Computed values

DFT (r2SCAN) gives tetragonal SnMgAg2Te4 (I-4) (temperature: 900, carriers: electrons, doping: 19) an AMSET n-type PF_best/PF_worst at 900 K and the optimal doping for the best axis of 1.9, a peak dimensionless figure of merit for electron carriers at 900 K with an assumed phonon thermal conductivity κph of 0.72, a conduction-band deformation potential of 3.9 eV and an electronic relative permittivity εel provided to AMSET of 9.4.